Simulation summary

crystal, case, method, remark, "core-level Ru 3d5/2 binding energy (from the Fermi level, calibrated to one measured line) [eV]", core-level Ru 3d5/2 binding-energy shift (relative to the substrate's own line) [eV]
ruthenium (0001) bearing a complete H adlayer in the fcc positions, "surface Ru atom (bonded to 2 H and 9 Ru; level with the adsorbate-free surface's top heavy atom; one of 3 alike) beside reacted CF3 (turned into CHF3 (with H from the slab, with no bond to the surface)), coverage 0.99 per nm²", PBEsol ΔSCF on r2SCAN+rVV10 geometries, "its lab check passed, but had no case like this; other products may be lower", 279.75, -0.25